Calculated properties

[DFT (r2SCAN)] Sc2TeSe [P4/mmm]: density of states within about 0.4 eV of the Fermi level = 0.733 states/eV per atom, energy of mixing from ScSe and ScTe in the Fm-3m structure = 66.47 meV/atom
[r2SCAN+rVV10] tetragonal Cr₂WTiN₂ [P4mm, No. 99], point defect C_N (next to 1 Cr, 1 Ti and 4 W), 1 out of 8: density of states within about 0.4 eV of the Fermi level = 0.398 states/eV per atom
[DFT (PBEsol)] orthorhombic HfPt₃La₂Ge₄ [C222, No. 21], point defect Si_Ge (site 1 of 3), 1 out of 12: density of states within about 0.4 eV of the Fermi level = 0.387 states/eV per atom
[DFT (PBEsol)] tetragonal PtFeHf₄ [P4/mcc, No. 124], point defect Al_Fe, 1 out of 4: density of states within about 0.4 eV of the Fermi level = 1.172 states/eV per atom
[DFT (PBEsol)] orthorhombic ZnMg₄Sr [Pmma, No. 51]: density of states within about 0.4 eV of the Fermi level = 0.483 states/eV per atom
[HISS] Nb2TiC3 [C2/m], O substituting for C (site 1 of 2), 1 in 18: density of states within about 0.4 eV of the Fermi level = 0.216 states/eV per atom
[DFT (r2SCAN)] cubic Rh₃Pu [Pm-3m, No. 221], point defect Ni_Rh, 1 out of 24: density of states within about 0.4 eV of the Fermi level = 1.033 states/eV per atom, spin polarisation near the Fermi level = 19.44 %, net spin moment of the cell = 27.91 μB, largest spin moment on one atom = 4.025 μB
[DFT (r2SCAN)] Pt3Au [C2/m]: density of states within about 0.4 eV of the Fermi level = 1.113 states/eV per atom